DFT results

## Gd-Fe-Al compound GdFe$_{4}$Al$_{8}$ (I4/mmm)
DFT-r2SCAN results
aluminum 3p occupation number per atom: 2.3
Al 3p-band center vs. E$_{F}$ (occupied states): -3.78 eV